Si3N4 on Si(001), N atom (bonded to 4 Si at 1.83 to 1.95 Å; 5.4 Å from the defect's centre; 0.6 Å into the amorphous Si3N4 from the interface) at a Si vacancy with added 2 H (charge +1; spin moment 1 μB; 3.8 Å into the Si from the interface) in a stack
functional: HSE06 ΔSCF
remark: atoms' shifts narrowly missed their lab check; one small model of the interface; the mean of any spin-split line
N 1s binding energy shift relative to the average inside the defect-free amorphous Si3N4: 1.58 eV

amorphous Al2O3 with 7.2 OH groups/nm², N atom (bonded to 2 N) of intact adsorbed benzotriazole, surface coverage 0.90 nm⁻²
functional: HSE06 ΔSCF on r2SCAN+rVV10 geometries
remark: not checked against measurements; one small patch, and a learned potential made the glass; the surface is metastable, as it has a lower form
core-level N 1s binding-energy shift (relative to N bonded to 2 N in gaseous benzotriazole): 0.01 eV

(0001) surface of ruthenium with every fcc hollow occupied by one hydrogen atom, N atom (bonded to 2 H and C, and to Ru of the surface) of intact adsorbed BuNH2, surface coverage 0.99 nm⁻²
functional: r2SCAN ΔSCF on r2SCAN+rVV10 geometries
remark: not checked against measurements
core-level N 1s binding-energy shift (relative to N bonded to 2 H and C in gaseous BuNH2, after adding the adsorbate-free surface's work function): -0.42 eV
initial-state part of the N 1s shift (relative to N bonded to 2 H and C in gaseous BuNH2, after adding the adsorbate-free surface's work function): 2.56 eV
final-state (screening) part of the N 1s shift (relative to N bonded to 2 H and C in gaseous BuNH2, after adding the adsorbate-free surface's work function): -2.98 eV

amorphous SiO2 with 4.1 OH groups/nm², N atom (in a molecule with no bond to the surface; bonded to H, C and Si) of intact adsorbed SiH2(NHtBu)2, surface coverage 0.69 nm⁻²
functional: r2SCAN ΔSCF on r2SCAN+rVV10 geometries
remark: not checked against measurements; one small patch, and a learned potential made the glass; the surface is metastable, as it has a lower form
core-level N 1s binding-energy shift (relative to N bonded to H, C and Si in gaseous SiH2(NHtBu)2): -0.14 eV
initial-state part of the N 1s shift (relative to N bonded to H, C and Si in gaseous SiH2(NHtBu)2): 0.56 eV
final-state (screening) part of the N 1s shift (relative to N bonded to H, C and Si in gaseous SiH2(NHtBu)2): -0.70 eV

Si2N2O (space group Cmc21), O on N's site next to interstitial H, charge 0, atom: N with 3 Si at 1.70 to 1.71 Å, 4.1 Å from the defect
functional: HSE06 ΔSCF on r2SCAN geometries
remark: such values missed their lab check
N 1s core-level binding energy shift from the defect-free crystal: -0.19 eV

TiN(001)/m-HfO2(010)/TiN(001) stack with 7.5 extra O atoms per nm², N atom (bonded to 5 Ti at 1.89 to 2.33 Å and 1 Al at 2.28 Å; bonded to the added Al; 0.3 Å into the electrode from the electrode's outer plane) at Al on N's site (in the electrode's outer plane) in a stack
functional: PBEsol ΔSCF on r2SCAN geometries
remark: atoms' shifts narrowly missed their lab check; one small model of the interface; includes a wider rearrangement of the stack; atoms move off their sites
N 1s CLS vs. the same atom with the defect absent: 0.99 eV
initial-state component of the N 1s CLS vs. the same atom in the defect-free cell: 0.83 eV
core-hole screening contribution to the N 1s shift with respect to the same atom in the absence of the defect: 0.16 eV

nitrided SiO2 on Si(110), N atom (bonded to 3 Si at 1.69 to 1.78 Å; 0.0 Å from the defect's centre; 0.2 Å into the Si from the interface) at an N dangling bond (backed by two Si) (charge +1; 0.2 Å into the Si from the interface) in a stack
functional: HSE06 ΔSCF
remark: atoms' shifts narrowly missed their lab check; one small model of the interface; the defect has rebonded away from its first site
N 1s CLS vs. the same atom with the defect absent: 0.76 eV

wurtzite GaN (space group P63mc), Ge on Ga's site next to a vacancy of Ga, charge -2, atom: N with 1 Ge at 1.79 Å and 2 Ga at 1.88 Å, 1.8 Å from the defect
functional: PBEsol ΔSCF on r2SCAN geometries
remark: such values missed their lab check
N 1s core-level binding energy shift from the defect-free crystal: -1.39 eV

clean (001)-oriented C54 TiSi2 surface, N atom (in C2H6N; bonded to 2 C, and to Ti of the surface; one of 2 alike) of reacted Sn(NMe2)4 (split into C2H6NSn (on Si and Ti), 2 × C2H6N (on Ti) and C2H6N (on Si)), surface coverage 0.64 nm⁻²
functional: PBEsol ΔSCF on r2SCAN+rVV10 geometries
remark: not checked against measurements; the thin slab distorts; the surface is metastable, as it has a lower form; other products may be lower
vacuum-referenced N 1s binding-energy shift (using the adsorbate-free surface work function) relative to N bonded to 2 C and Sn in gaseous Sn(NMe2)4: -1.65 eV

β-Si3N4(0001) with 6.0 NH2 and 6.0 NH per nm², N atom (in C6H20N4Ta; bonded to 2 C and Ta; one of 3 alike) of the adsorbed product of the step N-Ta(NMe2)4* + NH3 → N-Ta(NH2)(NMe2)3* + HNMe2 (earlier: Ta(NMe2)5 binds at N-H and loses NMe2 as HNMe2), coverage 0.67 per nm²
functional: PBEsol ΔSCF on r2SCAN+rVV10 geometries
remark: not checked against measurements; the product may have lower forms
core-level N 1s binding-energy shift (relative to N bonded to 2 C and Ta in gaseous Ta(NMe2)5, the mean over its unlike such atoms): -0.87 eV

bixbyite O3Y2, nitrogen-vacancy pair (N_{O}–Va_{O}), charge +1, atom: N with 4 Y at 2.17 to 2.47 Å, part of the defect
functional: PBEsol ΔSCF on r2SCAN geometries
remark: such values missed their lab check
N 1s binding energy minus that of nitrogen substituting for oxygen in charge state -1: 0.82 eV

0.25 ML O(fcc)/Ir(111)-(2×2), N atom (bonded to 2 C and Si; one of 3 alike) of intact adsorbed SiH(NMe2)3, surface coverage 0.98 nm⁻²
functional: PBEsol ΔSCF on r2SCAN+rVV10 geometries
remark: not checked against measurements; at best metastable, as a reacted form is lower
N 1s CLS (ref.: N bonded to 2 C and Si in SiH(NMe2)3 gas, WF of adsorbate-free surface added): 0.47 eV